Ge(111), with one H on each top Ge atom, etch step (*Ge)GeH3 + HF(g) → *GeH + GeH3F(g) (HF breaking the last Ge-Ge back bond), 1.25 nm² cell; transition-state theory on HSE06-D3(BJ)//r2SCAN+rVV10 with a ωB97M-V cluster correction (remark: r2SCAN+rVV10 missed its lab check on barriers); log10 reaction rate (s⁻¹ per free site, from gas, 1 Torr, 25 °C): -26.9; log10 reaction rate (s⁻¹ per free site, from gas, 1 Torr, 250 °C): -14.3; log10 reaction rate (s⁻¹ per free site, from gas, 1 Torr, 600 °C): -7.4; log10(k/s⁻¹) for barrier crossing from the adsorbed state at 25 °C: -19.8
clean InN (112̄0), reaction H2O(g) → OH* + H* (dissociative adsorption; OH goes to the In atom and H to the N atom) at two bonded surface atoms (bare In and bare N), surface cell area 1.40 nm²; transition-state theory on HSE06-D3(BJ)//r2SCAN+rVV10 (remark: r2SCAN+rVV10 missed its lab check on barriers; a higher saddle may lie on the way); base-10 logarithm of the per-site rate (s⁻¹, per free site) of barrier crossing from the gas at 1 Torr and 700 °C: 4.9; log10(k/s⁻¹) from the adsorbed state at 400 °C: 7.1; log10(k/s⁻¹) from the adsorbed state at 550 °C: 8.3; log10(k/s⁻¹) from the adsorbed state at 700 °C: 9.1